Computed values

Crystal	Symmetry	Method	ΔE relative to P3121 [meV/atom]
TiO$_2$	Fd$\bar{3}$m	DFT (PBEsol)	-8.32